DFT results

1. tetragonal HfZr₂Ge₂(001) surface (No. 127), slab: large: RPBE OH adsorption energy using the revised PBE functional of Hammer, Hansen and Nørskov -2.31 eV
2. monoclinic AuAs₂(100) surface (No. 15): RPBE (remark: relaxed again to a volume 8% larger than its try's) COOH adsorption energy using the revised PBE functional of Hammer, Hansen and Nørskov -0.17 eV, HCOO adsorption energy using the revised PBE functional of Hammer, Hansen and Nørskov -0.19 eV, ΔE_COOH* − ΔE_HCOO* calculated with RPBE 0.027 eV
3. tetragonal Cd₅TeSe₄ (No. 82), neutral Cd-site vacancy, Cd-rich growth conditions: r2SCAN+rVV10 E_form 3.26 eV
4. orthorhombic Ca₂Pt₂Si (No. 43): r2SCAN mean atomic volume 20.9 Å^3/atom
5. tetragonal CaCu₄P₂ (No. 136), interstitial O: r2SCAN interstitial oxygen binding energy 1.51 eV, volume occupied by a single inserted O atom 11.5 Å3, net spin moment change of the simulation cell after inserting one oxygen atom 0.00 μ_B
6. triclinic CuNi₇Ta₁₆O₄₈ (No. 2): r2SCAN+U (remark: the magnetic order is undecided) magnetic moment per atom 0.01 μB/atom
7. trigonal Li₃Ni₂Al₄ (No. 164): r2SCAN volumetric mass density 3.54 g/cm³, energy relative to competing phases 15 meV/atom, atomization energy per atom 3.57 eV/atom, electronic DOS g(EF) 0.29 per eV per atom
8. tetragonal Li₄TaO₅ (No. 87): r2SCAN G 66 GPa, elastic modulus 160 GPa
9. monoclinic Rb₅GdMo₄O₁₆ (No. 10): r2SCAN+U G 18 GPa, elastic modulus 46 GPa
10. In2AlP3 (I-4m2), (116) surface: r2SCAN ionization potential 5.62 eV
11. arsenopyrite-type RuAsS: HSE06 theoretical bandgap 1.59 eV [experiment: optical gap = 1.2 eV (arsenopyrite type, 298 K, approximate, diffuse reflectance)]
12. tetragonal ScGeSe (No. 129), neutral Se-site vacancy, Se-rich growth conditions: r2SCAN E_form 2.23 eV
13. tetragonal Cu₂BeSiTe₄ (No. 82): r2SCAN volumetric mass density 5.60 g/cm³, energy relative to competing phases 8 meV/atom, atomization energy per atom 3.37 eV/atom
14. rhombohedral ErInTe₂(0001) surface (No. 166): r2SCAN+rVV10 surface energy per unit area 0.26 J/m²
15. orthorhombic In₂AlN₃ (No. 36): DD-r2SCANH with spin-orbit coupling theoretical bandgap 2.39 eV
16. orthorhombic Li₂MnSiO₄ (dilithium manganese silicate) (No. 31), (120) facet: r2SCAN+U surface energy per unit area 0.78 J/m²
17. hexagonal HoCuAl(202̄1) surface (No. 189): r2SCAN surface energy per unit area 1.48 J/m²
18. orthorhombic SrAg₂SiS₄ (No. 23): r2SCAN+rVV10 formation energy per atom -1.02 eV/atom
19. tetragonal AgMg₂InTe₄ (No. 121): G0W0 with spin-orbit coupling theoretical bandgap 2.14 eV
20. monoclinic Ca₂Zr₃O₈ (No. 12): r2SCAN low-frequency dielectric constant 16.3
21. BaSiN2 (Cmce): G0W0@r2SCAN (with r2SCAN's spin-orbit coupling added) lowest direct bandgap relative to the fundamental bandgap (one-shot GW with spin-orbit interaction) 0.15 eV
22. cubic InAl₃₁N₃₂ (No. 215): r2SCAN G 128 GPa, elastic modulus 319 GPa
23. monoclinic Zr₂Ni₇(131̄) surface (No. 12), non-spin-polarized: r2SCAN work function 4.12 eV
24. Mg2HgZnS4 (I-42m), (102) surface: r2SCAN ionization potential 6.46 eV
25. rhombohedral Mg₂SeS (No. 166): an optimally tuned hybrid (PBE-based, with a spin-orbit correction) offset of the lowest direct gap above the band gap, calculated with the optimally tuned hybrid 0.91 eV
26. orthorhombic NaLi₆Sn₂ (No. 58): r2SCAN+rVV10 magnetic moment per atom 0.00 μB/atom
27. tetragonal AgPd₃S₄(120) surface (No. 84): r2SCAN surface energy per unit area 0.76 J/m²
28. W11Al4 (P-1), (-113) surface: r2SCAN surface energy per unit area 2.83 J/m²
29. orthorhombic Ca₂BiMnO₆ (No. 36), window: 600 1000: r2SCAN wavenumber of the most intense infrared band in the 600–1000 cm⁻¹ region 772 cm^-1, IR intensity of the strongest mode between 600 and 1000 cm⁻¹ 935 km/mol per formula unit, integrated infrared intensity per unit volume over the 600–1000 cm⁻¹ region 18.33 km/mol per Å³, fraction of the full-spectrum IR intensity in the strongest line between 600 and 1000 cm⁻¹ 13 %, highest Γ-point phonon frequency without LO–TO splitting 815 cm^-1
30. K2PbTe2 (Cmc21), start: r²SCAN: GW (G0W0@r2SCAN) theoretical bandgap 1.89 eV
31. orthorhombic Cs₁₀AsNS₈Cl₄(110) surface (No. 44): r2SCAN (remark: may be polar) surface energy per unit area 0.04 J/m²
32. orthorhombic LiHgAsO₄(110) surface (No. 63): r2SCAN ionization potential 6.28 eV